gaseous GeMe3(OSiMe3), name: trimethyl(trimethylsiloxy)germane / G0W0@ωB97X-D3(BJ)//ωB97X-D3(BJ) / ionisation energy of occupied level 7, counted from the highest, degenerate levels grouped: 13.7 eV / ionisation energy of occupied level 8, counted from the highest, degenerate levels grouped: 14.0 eV / ionisation energy of occupied level 9, counted from the highest, degenerate levels grouped: 14.4 eV / ionisation energy of occupied level 10, counted from the highest, degenerate levels grouped: 14.8 eV / ionisation energy of occupied level 11, counted from the highest, degenerate levels grouped: 15.3 eV / ionisation energy of occupied level 12, counted from the highest, degenerate levels grouped: 17.3 eV
c-BAs, iron at an interstitial site, net charge: +1, number of unpaired electrons: 3 / PBEsol (remark: its small supercell probably lowers the symmetry; rough, as its electronic state depends on the k-points; sensitive to a small gap between the defect's levels) / Fe self-force constant along the softest principal axis: 8.3 eV/Å² / Fe self-force constant in the principal direction of intermediate stiffness: 9.1 eV/Å² / largest eigenvalue of the on-site force-constant matrix of Fe: 13.6 eV/Å²
bare Ge(100) slab with p(2×2) dimer buckling, Cl atom (in Cl3Si; bonded to Si; one of 3 alike) of the adsorbed product of the step SiCl3* → SiCl2* + Cl* (earlier: Si2Cl6 dissociates at its bond to SiCl3; SiCl3 = trichlorosilyl), surface coverage 0.78 nm⁻² / r2SCAN ΔSCF on r2SCAN+rVV10 geometries (remark: its lab check passed, but had no case like this; the product may have lower forms) / Cl 2p3/2 core-level binding energy (CLBE, from the surface's pre-adsorption vacuum level, aligned to one measured peak): 204.43 eV
hydroxylated MgO(111), with 13.1 bridging OH per nm², B atom (bonded to 3 Cl, and to O of the surface) of intact adsorbed BCl3, coverage 1.09 per nm² / r2SCAN+rVV10 (remark: a bond of the surface opens) / d_min(B–Cl): 1.92 angstrom / largest bond length d(B–Cl): 2.01 angstrom / B–O bond length to the surface: 1.36 angstrom / vertical distance above the highest heavy atom of the adsorbate-free surface: 1.6 angstrom
Mg-Zr co-doped h-BN-like AlN (16.7% Mg, 16.7% Zr of cation sites), constrained to be planar, lattice-matched in plane to wurtzite (0001), biaxially strained by -2%, one SQS supercell (Al32Mg8Zr8N48) / LDA (remark: not checked against measurements) / cell length a: 3.162 angstrom / lattice parameter c: 4.578 angstrom
amorphous In-Ga mixed oxide with a molar In-to-Ga ratio of 2:1, O atom (bonded to 3 Ga; 3.50 Å from the defect) at interstitial H (charge +1; as a hydroxyl; nearest metals In at 2.4 Å, In at 2.4 Å, In at 3.0 Å, Ga at 3.1 Å and Ga at 3.1 Å) / r2SCAN (remark: not checked against measurements; a learned potential made the glass; without the cell's charged background, about 0.2 eV higher per unit of positive charge; with the core hole its sign may differ) / initial-state ΔBE(O 1s) vs. the O mean in the defect-free film: 0.78 eV / initial-state O 1s core-level shift (CLS) from the same atom's binding energy in the pristine structure: -0.12 eV
reaction Ni(iPr-amd)2* + H* → Ni(iPr-amd)* + HiPr-amd* on Ni/Si-terminated NiSi(010) (axes b < a < c), HiPr-amd: N,N'-diisopropylacetamidine, iPr-amd: N,N'-diisopropylacetamidinate / harmonic transition-state theory on RPBE//rev-vdW-DF2 (remark: the barrier may be far too high, as the path may not begin at the reactant's lowest pose; may include a sideways shift of the top layer, which this method favours; only an estimate, as no saddle converged) / lg(k_rev/s⁻¹) at 300 °C, site-normalised, unit coverages: -25.8
rutile GeO2, substitutional rhodium impurity at the germanium site, spin-polarized, total moment 1 μB at charge state 0 and 0 μB at charge state -1 / r2SCAN / mass-weighted structural difference ΔQ = (Σ mi ΔR_i²)^½ between charge states 0 and -1: 0.77 amu^½ Å / maximum atomic displacement between charge states 0 and -1: 0.05 angstrom
NbSi2 (P6_222), substitutional chromium impurity at the silicon site / r2SCAN / partial charge on chromium from Bader analysis: 0.49 e / μ(Cr): 2.92 Bohr magnetons / Ω_rel: 3.9 Å^3 / minimum Cr-Si distance: 2.55 angstrom / minimum Cr-Nb distance: 2.69 angstrom
(110)-oriented rutile SnO2 with a bare surface, reaction Sn* + 4 Htfac(g) → Sn vacancy holding 4 H + Sn(tfac)4(g) (tfac = trifluoroacetylacetonate) at a top Sn atom (originally bonded to 5 O), surface unit cell of 1.29 nm² / HSE06-D3(BJ)//r2SCAN+rVV10 (remark: r2SCAN+rVV10 missed its lab check on which materials etch; sensitive to the slab's thickness) / overall reaction energy per atom removed: -1.09 eV
InGaZnO4 (P2/m), interstitial oxygen neighboring interstitial oxygen, cation-ordered structure, total magnetic moment 0 μB for q = +2 and 1 μB for q = +1, metastable configuration at q = +2 / HSE06 (remark: a lower electronic state was found; one charge is never the lowest (negative U); the pair isn't bound at some charges; such values missed their lab check) / relaxation energy in charge state +2, from the equilibrium geometry of charge state +1: 1.26 eV
LaLuO3 with the perovskite structure, single-domain (111) film, -2% epitaxial strain, P21/c phase, pseudocubic setting a ≤ b ≤ c, T = 0 K, fixed strain / r2SCAN+rVV10 with PBEsol's Born charges and ε∞ (remark: not checked against measurements) / isotropic average of the static dielectric tensor: 27.1 / out-of-plane ε(0): 28.2 / static εr (E ∥ a): 29.3 / b-axis static k value: 26.1 / static k value in the c direction: 26.1